Formula; Case; Theory; Remark; Integrated spin density in charge state -1 [Bohr magnetons]; Shortest O-Si internuclear distance across the vacancy with the defect in charge state -1 [angstrom]; Largest Hirshfeld atomic magnetic moment, on Si, in charge state -1 [Bohr magnetons]
C vacancy near the interface of SiO2 on 4H-SiC(11-20); 0.8 Å into the 4H-SiC from interface 2, at a site bonded to 1 O + 3 Si; HSE; one site in one model; 1; 1.73; 0.17